Crystal & Symmetry & Case & Method & Remark & Result \\
\hline
YAl$_{3}$N$_{4}$ & Cm & Co substituting for Al, an ordered alloy, on the 2a site with 4 N neighbours at a mean 1.96 Å, with the pure elements as reservoirs & HSE06 & a hybrid suits this metal reservoir poorly; not checked against measurements & formation energy at the VBM for charge state -3 12.18 eV \\
rutile TiO$_{2}$ & P4$_{2}$/mnm & Ir substituting for Ti, in the growth that favours it most, with chemical potentials relative to the elements of -0.66 eV for Ir and -7.76 eV for Ti & r²SCAN with HSE06 band edges & not checked against measurements & formation energy at the VBM for charge state +3 -2.52 eV; formation energy at the VBM for charge state +2 -1.95 eV; formation energy at the VBM for charge state +1 -0.92 eV; formation energy at the VBM for charge state 0 0.62 eV; formation energy at the VBM for charge state -1 2.45 eV; ΔH$_{f}$ (E$_{F}$ = E$_{VBM}$ + E$_{g}$/2) 0.62 eV \\